Q: What does r2SCAN+rVV10 give for the band of the torsion of OH bonded to Si (mixed with the motion of the slab's own bonds; rock of CH3 bonded to Si; the lower in wavenumber of 2 such; one mode per cell) at the reacting site after the step O-H* + SiMe2(NMe2)2 → O-SiMe(NMe2)2* + CH4 on amorphous SiO2 surface with 4.1 OH groups per nm² (cell area 1.5 nm²) (remark: not checked against measurements; one small patch, and a learned potential made the glass; the product may have lower forms; less sure, as it couples to atoms that were held)?
A: The infrared intensity (per cell, field normal to the surface) is 7.5 km/mol.